Calculated properties

r²SCAN+rVV10 predicts that the reaction Ga(C2H5)3(g) → Ga(C2H5)2* + C2H5* (dissociative adsorption) at the two atoms of one dimer (bare As and bare As) on clean GaAs(001)-(2×4)β2 (top dimer, 2.55 nm² surface cell) has a Ga-As distance at the transition state (a bond that the reaction forms) of 4.16 Å, a C-As distance at the transition state (a bond that the reaction forms) of 2.33 Å, a Ga-C distance at the transition state (a bond that the reaction breaks) of 2.44 Å and a lower bound on the transition state's imaginary frequency of 180 cm-1.